DFT results

| Compound | System | Functional | Remark | Hf 4f7/2 CLS relative to the substrate component [eV] | Final-state contribution to the Hf 4f7/2 core-level shift relative to the substrate peak [eV] |
|---|---|---|---|---|---|
| fluorinated (-111) facet of m-HfO2 (θ_F = 18.3 nm⁻²) | surface Hf atom (bonded to 3 O and 4 F, and to C of the adsorbate; 2.2 Å below the adsorbate-free surface's top heavy atom) beside intact adsorbed AlMe3, coverage = 0.76/nm2 | r2SCAN ΔSCF on r2SCAN+rVV10 geometries | its lab check passed, but had no case like this; the surface is metastable, as it has a lower form; partly dissociated, with a bond stretched by over 18%; at best metastable, as a reacted form is lower; a bond of the surface opens; less sure, as electrons probably drifted into a level that the hole pulls down; less sure for a transition metal in a compound | 0.55 | 0.06 |